r²SCAN predicts that Er replacing Ca (Er_Ca) in CaF₂ [Fm3̄m, #225] (remark: this charge state isn't settled) has a distance between Er and its nearest neighbor F in the 0 charge state of 2.35 Å and a distance of the Er atom from the lattice site, charge 0 of 0.01 Å.